Computed values

formula; symmetry; system; theory; remark; result
β-Ga2O3; C2/m; Zn on Ga's site next to Zn on Ga's site; HSE06; "the host may rearrange around Zn_Ga–Zn_Ga(+1); shallow levels aren't counted"; highest thermodynamically stable charge state 1 e
LaMgAg; P-62m; (11-21) surface, ending in 2 Ag over 2 La; r²SCAN; -; E_vac − EF 3.14 eV
ordered W₀.₂₅Mo₀.₇₅Se₀.₅S₁.₅; P-6m2; S vacancy, 2g site at (0, 0, 0.31), under growth conditions most favorable to the defect; r2SCAN+rVV10 with HSE06 band edges; -; "E_f(q = 0, EF = E_VBM) 1.80 eV; E_f(q = -1, EF = E_VBM) 2.65 eV; E_f(q = -2, EF = E_VBM) 3.65 eV"
ordered Ga₀.₅Al₀.₅Sb; I-42d; Sb interstitial; r2SCAN+rVV10 with HSE06 band edges; -; luminescence band width at room temperature for capture of an electron by the defect with charge 0 0.20 eV
NASICON-type RbSn₂(PO₄)₃; -; O vacancy, on the 18f position with (x, y, z) = (0.03, 0.83, 0.1); r2SCAN with HSE06 band edges; -; "ZPL for capture of a valence-band hole (initial charge state -1) 5.12 eV; relaxation energy for hole capture in charge state -1 1.31 eV; average phonon energy for hole capture in charge state -1 72 meV; classical barrier height Eb for nonradiative h⁺ capture at q = -1 2.78 eV; PL peak position for radiative hole capture by the -1 charge state 3.81 eV; emission FWHM at room temperature for hole capture in charge state -1 0.77 eV"
rutile ruthenium oxide (100); -; O-terminated, with Ru beneath; r²SCAN; -; Δz of surface O (positive away from the slab center) 0.05 Å
Cr2 F10 Xe1 (100); P-1; F-terminated, with XeF beneath, from the bulk band edges; HSE06; -; electron affinity 6.55 eV
actinium trichloride; P6₃/m; S incorporated on the Cl sublattice; HSE06; further charges may be stable; "(3+/1+) CTL above the VBM 1.01 eV; (3+/1+) CTL below the CBM 5.36 eV; (1+/0) CTL above the VBM 1.96 eV; (1+/0) CTL below the CBM 4.41 eV; (0/1-) CTL above the VBM 2.52 eV; (0/1-) CTL below the CBM 3.85 eV"
Co3 Ru1 (10-11); P-6m2; Co-terminated, with Co and Co beneath and, on the other side, Ru-terminated, with Co beneath; r²SCAN; -; "average surface formation energy 2.41 J/m^2; average of the principal surface stresses (mean of both faces, tension positive) 1.9 N/m"
PbS; Cmcm; Pb vacancy; r2SCAN+rVV10 with HSE06 band edges; further charges may be stable; "(2+/2-) CTL above the VBM 0.47 eV; (2+/2-) CTL below the CBM 1.15 eV"
InGaAs2; P-4m2; Sb migration by the vacancy mechanism, ordered zinc-blende, on As's site, paired with a vacancy of As, charge +1; r²SCAN; -; "migration energy (Em) for three-dimensional transport 2.64 eV; highest transition-state energy among solute hops 2.49 eV"
Nb5MoSn2; P-4m2; (001) surface, ending in half a plane of Nb over Nb2Sn; r²SCAN; -; E_vac − EF 3.97 eV